First-principles data

## CrIrSe (Cmcm)
r²SCAN+D3(BJ) results
softest optical mode frequency at q = 0 (negative if unstable): 91.14 cm-1